Compound; Case; Method; Remark; Fermi-level-independent charge state within the band gap of Si [e]
interstitial O near the interface of SiO2 on Si(110); 2.0 Å into the Si from interface 1, bonded to 2 Si at charge 0; TASK; "one site in one model; shallow levels aren't counted"; 0.00